PET-OMat-S (machine-learned potential) predicts that WTeO6 (P6/mmm) (+2.4% biaxial strain in the (11-20) plane, other dimensions held) has an energy relative to the unstrained cell of 20.51 meV/atom and a mean in-plane stress, positive in tension of 8.414 GPa.

PBEsol predicts that Cu2InAlO4 (P2/m, monoclinic) (ε_biax = +0.5% in the (100) plane) has an energy relative to the unstrained cell of 0.332 meV/atom and a mean in-plane stress, positive in tension of 1.088 GPa.

EAM (force field) gives Fe2Pt3Ni2 (Cm, monoclinic) (ε_biax = -1% in the (010) plane) an energy relative to the unstrained cell of 1.843 meV/atom and a mean in-plane stress, positive in tension of -2.393 GPa.

SevenNet-0 (machine-learned potential) predicts that Pd2Zn3 (P-3m1, trigonal) (ε_biax = +2% in the (0001) plane) has an energy relative to the unstrained cell of 6.375 meV/atom and a mean in-plane stress, positive in tension of 3.079 GPa.